Computed values

r2SCAN+rVV10 predicts that fluorinated monoclinic HfO2(001) with a bridging F density of 7.6 nm⁻², after HF adsorption at 0.9 nm⁻² (surface area of 1.05 nm² per cell) (remark: from a provisional projection; the starting surface has a lower form) has a mean H-O ICOHP for added H bonded to 1 O of -9.12 eV and an average H–O ICOBI of added H atoms coordinated to 1 O of 0.76.